r2SCAN run on rhombohedral copper(III) fluoride (CuF3) [R-3c] finished: hole mass (in the ab plane) = 9.1 m_e, hole mass (along c) = 13 m_e
r2SCAN run on In2PaVO8 [Cmmm] finished: hole mass (along c) = 1.8 m_e, hole mass (along a) = 1.9 m_e, hole mass (along b) = 4.2 m_e
r2SCAN+rVV10 run on tetragonal Ga2PoSe4 [I4/m] finished: hole mass (in the ab plane) = 1.0 m_e, hole mass (along c) = 0.60 m_e
r2SCAN run on monoclinic ordered In0.5Ga0.5F2 [C2/c] finished: hole mass (at 2° from c) = 0.51 m_e, hole mass (along b) = 1.2 m_e, hole mass (at 2° from the normal to the bc plane) = 9.5 m_e
r2SCAN run on CsRbTcF6 [P-31c] finished: hole mass (along c) = 44 m_e
r2SCAN+rVV10 run on tetragonal MgCdGeCl6 [P4_2nm] finished: hole mass (in the ab plane) = 1.0 m_e, hole mass (along c) = 18 m_e
r2SCAN+U run on rhombohedral CrMoF6 [R-3] finished: hole mass (in the ab plane) = 18 m_e, hole mass (along c) = 7.6 m_e
r2SCAN+rVV10 run on monoclinic K2ThSeS2 [C2/m] finished: hole mass (at 5° from [101]) = 2.7 m_e, hole mass (along b) = 2.8 m_e, hole mass (at 3° from [10−1]) = 7.3 m_e
r2SCAN run on PbBiVO5 [C2/m] finished: hole mass (at 16° from the normal to the bc plane) = 0.75 m_e, hole mass (at 16° from c) = 2.5 m_e, hole mass (along b) = 5.7 m_e
r2SCAN+rVV10 run on BaAu2F12 [P1] finished: hole mass (at 19° from b) = 5.4 m_e, hole mass (at 5° from [111]) = 7.6 m_e, hole mass (at 19° from a) = 29 m_e
r2SCAN run on monoclinic NaMgBeF5 [C2/c] finished: hole mass (along [10−1]) = 8.7 m_e, hole mass (at 6° from [101]) = 17 m_e, hole mass (along b) = 50 m_e
r2SCAN+rVV10 run on trigonal MoTeSe [P-3m1] finished: hole mass (in the ab plane) = 0.81 m_e
r2SCAN+U run on monoclinic Na4Co7(PO4)6 [Cm] finished: hole mass (along b) = 7.3 m_e, hole mass (along a) = 13 m_e
r2SCAN+rVV10 run on monoclinic CaAuScTe3 [P2_1/m] finished: hole mass (along b) = 0.096 m_e, hole mass (normal to the bc plane) = 0.81 m_e, hole mass (along c) = 1.6 m_e
r2SCAN run on rhombohedral Mg7SCl12 [R-3] finished: hole mass (along c) = 1.1 m_e
r2SCAN+rVV10 run on monoclinic In2AlAsSe3 [Cm] finished: hole mass (along b) = 0.34 m_e, hole mass (at 2° from c) = 2.7 m_e, hole mass (at 2° from the normal to the bc plane) = 9.8 m_e